First-principles data

Calculations on Ti4Mo3Ir (Pmmm) with HSE06 yield a N(E) within ~0.2 eV of EF of 0.957 states/eV per atom.
With LDA, we obtain for orthorhombic AlInPBi (Pmm2, no. 25) a N(E) within ~0.2 eV of EF of 0.043 states/eV per atom.
Calculations on orthorhombic YRh2B2 (yttrium rhodium boride) (Fddd, no. 70) with HSE06 yield a N(E) within ~0.2 eV of EF of 0.320 states/eV per atom.
With WC, we obtain for cubic intermetallic TaHfWMo (F-43m, no. 216) (on the lattice of TaNbWMo) a N(E) within ~0.2 eV of EF of 1.090 states/eV per atom and a mean Fermi speed of 5.773 10⁵ m/s.
With r2SCAN+SOC, we obtain for cubic intermetallic TiAl3 (Pm-3m, no. 221) (at 12 GPa) a N(E) within ~0.2 eV of EF of 0.507 states/eV per atom.
Calculations on orthorhombic intermetallic Cu2IrAg (Pmmm, no. 47) with PBEsol yield a N(E) within ~0.2 eV of EF of 0.887 states/eV per atom, a mean Fermi speed of 3.601 10⁵ m/s, a Voigt–Reuss–Hill shear modulus of 56.83 GPa, a polycrystalline Young's modulus (Hill) of 154.2 GPa, a Drude plasma energy ħω_p averaged over directions of 5.635 eV and a direction-averaged ρλ of 7.333 10⁻¹⁶ Ω m².
Calculations on CaLaIrZn (Amm2) with r2SCAN+SOC yield a N(E) within ~0.2 eV of EF of 0.636 states/eV per atom and a mean Fermi speed of 3.533 10⁵ m/s.
Calculations on monoclinic NaO3 (sodium oxide) (P21, no. 4) (at 20 GPa) with AM05 (remark: doubtful: the cell's symmetry or starting geometry may have kept it from a lower structure) yield a N(E) within ~0.2 eV of EF of 0.549 states/eV per atom.
Calculations on tetragonal intermetallic Mo2Ag2Cu (I4mm, no. 107) (+2.4% uniaxial strain along [001], other dimensions held) with vdW-DF-cx yield a N(E) within ~0.2 eV of EF of 0.715 states/eV per atom, an energy difference ΔE with respect to the unstrained lattice of 6.365 meV atom⁻¹ and a uniaxial tensile stress (negative in compression) of 5.001 GPa.
Calculations on monoclinic VTiSiGe3 (C2, no. 5) with LDA yield a N(E) within ~0.2 eV of EF of 0.418 states/eV per atom.
Calculations on MgVPb (P4/nmm) (at 4 GPa) with LDA yield a N(E) within ~0.2 eV of EF of 0.570 states/eV per atom.
With LDA (VWN), we obtain for TiRh2 (Cmmm) (+1% biaxial strain in the (001) plane, other dimensions held) a N(E) within ~0.2 eV of EF of 0.723 states/eV per atom.